First-principles data

Mg1 N5 O2 P3 Sr1 [P2_1/c], fluorine replacing oxygen, site 4e, (x, y, z) = (0.28, 0.55, 0.45), μ limit with the lowest defect E_form by r2SCAN with HSE06 band edges (remark: further charges may be stable) -> formation energy with the Fermi level at midgap 2.10 eV
2H-SnS2, tin self-interstitial by HSE06 (remark: further charges may be stable) -> transition level ε(4+/3+) measured from the VBM 0.70 eV, transition level ε(4+/3+) measured down from the CBM 1.70 eV, transition level ε(3+/2+) measured from the VBM 0.72 eV, transition level ε(3+/2+) measured down from the CBM 1.68 eV, transition level ε(2+/0) measured from the VBM 1.90 eV, transition level ε(2+/0) measured down from the CBM 0.50 eV
O4 Sn1 Zn2 [P4_122], hydrogen interstitial by HSE06 -> transition level ε(1+/0) measured from the VBM 3.29 eV, transition level ε(1+/0) measured down from the CBM 0.03 eV
O6 Pb2 Ti1 Zr1 [R3m], nickel interstitial by r2SCAN with HSE06 band edges (remark: further charges may be stable) -> zero-phonon transition energy for hole capture by the q = +1 defect 2.15 eV, Franck–Condon shift for hole capture at charge +1 1.03 eV, mean phonon energy E_ph for capture of a hole by the +1 charge state 55 meV, Huang–Rhys factor (lower bound) for hole capture in the +1 charge state 18.9, classical hole capture barrier (q = +1) 0.30 eV, PL peak position for radiative hole capture by the +1 charge state 1.12 eV
bixbyite Sc2O3, oxygen vacancy diffusion, q=+2 by RPA+ on r2SCAN's orbitals (remark: not checked against measurements) -> E_mig for a single NN jump of 2.73 Å 1.01 eV
Ga3 La2 Ru2 [P-1], (011) surface, terminated by LaGa over Ru by r2SCAN -> surface energy γ 1.2 J/m²
C10H12CdN4O4 [P-1], (010) surface, terminated by H over C, 2 H and C, from the bulk band edges by HSE06 -> electron affinity (EA) 1.2 eV
Ag1 Hg1 O4 V1 [C2], (10-1) surface, terminated by O over O by r2SCAN -> vertical relaxation of surface oxygen (negative towards the centre of the slab) -0.24 Å
Sc0.233Ca0.767Ge [Cmcm], random alloy by r2SCAN -> ΔH_mix 56.3 meV per atom, regular-solution coefficient of the mixing energy 0.630 eV per shared site, mass density 4.09 g/cm³, (V − V_Vegard)/V_Vegard -0.5 %
Cu2MgSiS4 [Pmn21], (120) surface, ending in CuS over Mg, S and S, from the bulk band edges by HSE06 -> ionisation energy 5.8 eV
C3 Ti2 V2 [C2/m], (100) surface, terminated by a half-occupied layer of C over Ti by r2SCAN -> vertical relaxation of surface carbon (negative towards the centre of the slab) -0.16 Å
Cd1 K2 O2 [Pbcn], hydrogen interstitial, under the most favorable growth conditions for the defect by r2SCAN with HSE06 band edges (remark: further charges may be stable) -> formation energy with the Fermi level at midgap 0.39 eV
Ag1 Bi1 P2 S6 [P-1], (01-1) surface, terminated by S over S and 2 S by r2SCAN+rVV10 -> vertical relaxation of surface sulfur (negative towards the centre of the slab) -0.01 Å
O4 Pd1 S1 [C2/c], (11-1) surface, terminated by O over SO, from the bulk band edges by r2SCAN -> ionisation energy 7.3 eV
hexagonal La2O3 [P-3m1], vacancy of La next to a vacancy of O by HSE06 (remark: the host may rearrange around v_La–v_O(+1); the host may rearrange around v_La(-1)) -> E_bind for V_La^1- + V_O^2+ → (V_La–V_O)^1+ (positive if bound) 1.00 eV
Mg4 Pt15 Sb1 [P4/mmm], neutral vacancy on the platinum sublattice, Pt-rich growth conditions, 1c site at fractional coordinates (0.5, 0.5, 0) by r2SCAN -> defect formation enthalpy ΔH_f 0.1 eV
HoCd [Pm-3m], (111) surface, ending in Ho over Cd and, on the other side, ending in Cd over Ho by r2SCAN -> γ_avg 1.25 J/m², mean direction-averaged surface stress (tensile positive) 0.8 N/m
Ag2 Se3 Si1 [P2_1/c], hydrogen interstitial, under the most favorable growth conditions for the defect by r2SCAN with HSE06 band edges -> ΔE_f(q = +1) with the Fermi energy at the VBM 0.56 eV, ΔE_f(q = -1) with the Fermi energy at the VBM 2.26 eV
O8 P2 Rb2 V1 [P2_12_12_1], (110) surface, terminated by O over RbO by r2SCAN+U -> energy of occupied surface states above the valence band maximum 0.24 eV, lowest empty surface level below the bottom of the conduction band 1.18 eV, mean tensile surface stress (τ_11 + τ_22)/2 0.5 N/m
O4 V1 Y1 [Cmcm], (112) surface, terminated by O over O by r2SCAN -> energy of occupied surface states above the valence band maximum 0.75 eV, mean tensile surface stress (τ_11 + τ_22)/2 1.3 N/m
In2 O5 Ra2 [Ima2], antisite radium on the indium sublattice, 4b site (0.25, 0.56, 0.02) by r2SCAN with HSE06 band edges (remark: further charges may be stable) -> unpaired electron number in the q = 0 state 1, unpaired electron number in the q = -1 state 0.00
palmierite-type Ba3V2O8, neutral vacancy on the oxygen sublattice, O-rich growth conditions, 6c site at fractional coordinates (0, 0, 0.33) by r2SCAN -> defect formation enthalpy ΔH_f 5.5 eV
Bi1 O11 Sr2 V3 [P-1], vacancy on the bismuth sublattice, under the most favorable growth conditions for the defect by r2SCAN with HSE06 band edges -> ΔE_f(q = -1) with the Fermi energy at the VBM 5.96 eV, ΔE_f(q = -3) with the Fermi energy at the VBM 8.62 eV
beta-SiC, boron replacing silicon, under the most favorable growth conditions for the defect by r2SCAN with HSE06 band edges -> ΔE_f(q = 0) with the Fermi energy at the VBM 2.85 eV, ΔE_f(q = -1) with the Fermi energy at the VBM 3.03 eV